{"compound": "trigonal Mg1 O6 Sb2", "space_group": "P-31m, no. 162", "method": "GGA-PBE", "mass per unit volume [g/cm³]": 5.51, "cohesive energy Ec [eV per atom]": 4.50, "experiment": "Mg1 O6 Sb2 (bystromite, P42/mnm): density = 5.7 g/cm³"}
{"compound": "triclinic Co6 Li11 O18", "space_group": "P1, no. 1", "method": "r2SCAN+U", "calculated bandgap energy [eV]": 0.71}
{"compound": "NaMoO3", "space_group": "P-1", "method": "r2SCAN+U", "magnetization M [μ_B/atom]": 0.00}
{"compound": "monoclinic Al1 B1 O5 Ti1", "space_group": "P2₁, no. 4", "method": "r²SCAN", "magnetization M [μ_B/atom]": 0.00}
{"compound": "monoclinic Hg1 O4 S1", "space_group": "C2/c, no. 15", "method": "r2SCANh", "calculated direct gap Eg^dir [eV]": 3.58, "mass per unit volume [g/cm³]": 6.04, "formation energy with respect to competing phases [meV/atom]": 63, "experiment": "Hg1 O4 S1 (rhombic, Pmn21): density = 6.47 g/cm³ (293 K)"}
{"compound": "tetragonal Ba4 Cr1 Fe3 O8", "space_group": "P-4, no. 81", "method": "r²SCAN", "site magnetic moment (max.) [μ_B]": 3.19, "saturation magnetization [T]": 0.00, "ferromagnetic stabilization energy relative to the lowest competing magnetic order [meV per magnetic atom]": -99}
{"compound": "tetragonal Br2 F1 Fe1 Tl1", "space_group": "I4/mmm, no. 139", "method": "r²SCAN", "mass per unit volume [g/cm³]": 4.12, "formation energy with respect to competing phases [meV/atom]": 86, "cohesive energy Ec [eV per atom]": 3.30}
{"compound": "monoclinic Cl2 S1", "space_group": "P2₁, no. 4", "method": "r2SCAN+D4", "magnetization M [μ_B/atom]": 0.00}
{"compound": "La2Ir2Pt2P3", "space_group": "I-4m2", "method": "r²SCAN", "incompressibility [GPa]": 166}
{"compound": "orthorhombic Ru1 Sm3", "space_group": "Pnma, no. 62", "method": "GGA-PBE", "cell volume per atom [A^3/atom]": 28.4}
{"compound": "cubic Ac3 Cu3 Sb4", "space_group": "I-43d, no. 220", "method": "r2SCAN+rVV10", "cell volume per atom [A^3/atom]": 25.8}
{"compound": "orthorhombic Ni4 O13 Pr6", "space_group": "Amm2, no. 38", "method": "r2SCAN+U", "mass per unit volume [g/cm³]": 7.03}
{"compound": "hexagonal H4 Na1 Ti1", "space_group": "P-6, no. 174", "method": "r²SCAN", "ΔHf [eV per atom]": -0.29}
{"compound": "spinel Lu₂MgSe₄", "method": "HSE", "calculated bandgap energy [eV]": 2.29}
{"compound": "trigonal As2 Ba1 Sr2", "space_group": "P-3m1, no. 164", "method": "r²SCAN", "mass per unit volume [g/cm³]": 4.21, "formation energy with respect to competing phases [meV/atom]": -18, "cohesive energy Ec [eV per atom]": 3.63}
{"compound": "hexagonal K1 O2 Rb1", "space_group": "P-62m, no. 189", "method": "r²SCAN", "ΔHf [eV per atom]": -1.13}
{"compound": "orthorhombic Cd1 Hg1 Te2", "space_group": "P2₁2₁2₁, no. 19", "method": "r2SCAN+rVV10", "ΔHf [eV per atom]": -0.30}
{"compound": "monoclinic B1 Mg2 O5 Sc1", "space_group": "P2/m, no. 10", "method": "r²SCAN", "ΔHf [eV per atom]": -3.10}
{"compound": "hexagonal Co1 Li5 N2", "space_group": "P6/mmm, no. 191", "method": "r²SCAN", "mass per unit volume [g/cm³]": 2.30, "formation energy with respect to competing phases [meV/atom]": 8, "cohesive energy Ec [eV per atom]": 3.19, "N(EF) [per eV per atom]": 0.03}
{"compound": "orthorhombic Ag2 Cl4 F2 Hf1", "space_group": "Fmmm, no. 69", "method": "r²SCAN", "cell volume per atom [A^3/atom]": 25.8}
{"compound": "Ta4Mn2Zn13", "space_group": "P4mm", "method": "r²SCAN", "remark": "the magnetic order is undecided", "magnetization M [μ_B/atom]": 0.00}
{"compound": "orthorhombic Ag1 Cs1 Te1", "space_group": "Cmcm, no. 63", "method": "r²SCAN", "cell volume per atom [A^3/atom]": 43.0}
{"compound": "tetragonal Ag1 O8 Re2", "space_group": "P-4m2, no. 115", "method": "r²SCAN", "calculated direct gap Eg^dir [eV]": 0.91}
{"compound": "tetragonal Au2 In3 Sb1", "space_group": "I-42d, no. 122", "method": "r²SCAN", "formation energy with respect to competing phases [meV/atom]": 49, "N(EF) [per eV per atom]": 0.32}
{"compound": "CuNi(TeO3)2", "space_group": "P21/c", "method": "r2SCAN+U", "remark": "the magnetic order is undecided", "site magnetic moment (max.) [μ_B]": 1.69, "saturation magnetization [T]": 0.00, "ferromagnetic stabilization energy relative to the lowest competing magnetic order [meV per magnetic atom]": -11}
{"compound": "Rb2Na3(N3)5", "space_group": "P-1", "method": "r²SCAN", "cell volume per atom [A^3/atom]": 16.6}
{"compound": "monoclinic B2 Mg1 Ni2 O6", "space_group": "P2/m, no. 10", "method": "r2SCAN+U", "mass per unit volume [g/cm³]": 4.26, "formation energy with respect to competing phases [meV/atom]": -1}
{"compound": "tetragonal Mn1 S1", "space_group": "P4/nmm, no. 129", "method": "GGA-PBE", "magnetization M [μ_B/atom]": 0.00}
{"compound": "monoclinic Cl4 Si1", "space_group": "P2₁/c, no. 14", "method": "r2SCAN+D4", "cell volume per atom [A^3/atom]": 28.3}
{"compound": "Cs6Tl2Pb3Sn4", "space_group": "P1", "system": "no spin", "method": "r²SCAN", "ΔHf [eV per atom]": -0.33}
{"compound": "K4Li3As7Te7O42", "space_group": "P3", "method": "r2SCAN+rVV10", "modulus of rigidity (G) [GPa]": 30.9, "E-modulus [GPa]": 78.2}
{"compound": "rhombohedral Br6 Mn1 V1", "space_group": "R-3, no. 148", "method": "r2SCAN+U", "ΔHf [eV per atom]": -0.89}